First-principles data

Formula	Symmetry	Case	Method	Remark	¹⁷O isotropic hyperfine coupling constant [MHz]	Axial component of the ¹⁷O hyperfine tensor, (A∥ − A_iso)/2 [MHz]	e²qQ/h for ¹⁷O [MHz]	Site spin magnetisation (Voronoi-cell integration) [electrons]
alpha-Al2O3	R-3c	Zn on Al's site next to Zn on Al's site, charge +1, spin 3/2, about C1 symmetry, nucleus: O with 3 Al at 1.85 to 1.97 Å and 1 Zn at 2.07 Å, 2.69 Å from the atom with the most spin	DD-PBE0 on HSE06 geometries	the ground state is unsure	-10.1	-11.9	-4.16	0.212
monoclinic ZrO2	-	Os dopant on a Zr site, charge +3, spin 1/2, about C1 symmetry, nucleus: O with 1 Os at 1.94 Å and 3 Zr at 2.28 to 2.49 Å, 1.94 Å from the atom with the most spin	PBEsol on HSE06 geometries	-	-2.92	-15.2	-5.72	0.092